Task: estimate the r²SCAN+rVV10 result for triclinic C$_{7}$H$_{16}$F$_{3}$NO$_{3}$S (space group P-1, No. 2) (at 2 GPa) (remark: doubtful).
Answer: reciprocal of the direction-averaged inverse hole effective mass 7.655 m₀

Q: What does LDA give for triclinic C$_{2}$H$_{6}$N$_{10}$O$_{2}$ (space group P-1, No. 2) (remark: doubtful)?
A: The reciprocal of the direction-averaged inverse hole effective mass is 5.961 m₀.